According to r2SCAN+rVV10, GaAl7P8 in F-43m has a magnetic moment of 0.0 μB/atom.
According to DFT-PBEsol, the strontium gadolinium oxide SrGd2O4 in Pnma, No. 62 has an energy to lift an f electron into the empty bands, in the Hubbard-I limit of 8.8 eV.